With r²SCANh, we obtain for As1 Li3 [Fm-3m, #225] a calculated band gap of 2.06 eV.

With hybrid DFT (HSE06), we obtain for La2 Te3 [R-3c, #167] a calculated band gap of 1.52 eV. When La2 Te3 (I-43d) is measured, the band gap is 1.4 eV.